Computed values

Task: estimate the r²SCAN with HSE06 band edges result for an antimony atom occupying a germanium lattice site (Sb<sub>Ge</sub>) in GeSi<sub>2</sub>O<sub>6</sub> in C2/c.
Answer: number of unpaired electrons in the +1 charge state 0.00, number of unpaired electrons in the 0 charge state 1 and number of unpaired electrons in the -1 charge state 0.00